formula, symmetry, system, functional, result
PdAu2F5, "C2/m, #12", under uniaxial strain of -1% in the [100] direction, r²SCAN+D3(BJ), strain energy 0.595 meV atom⁻¹; longitudinal stress in uniaxial tension (+) or compression (−) -1.151 GPa
alpha-Al4SiC4, -, under uniaxial strain of +2% in the [0001] direction, r²SCAN, strain energy 5.270 meV atom⁻¹; longitudinal stress in uniaxial tension (+) or compression (−) 7.477 GPa
KH2PO3Se, "Cm, #8", "+1.2% shear, axes [100] and [010]", PBEsol, strain energy 0.157 meV atom⁻¹; shear stress τ 0.279 GPa
Ga3NAs2, I-4m2, -0.8% biaxial strain in the (001) plane, PBEsol, strain energy 1.098 meV atom⁻¹; average in-plane stress (tensile positive) -1.197 GPa